V2BeB6 in P6/mmm by r²SCAN → bulk modulus 261 GPa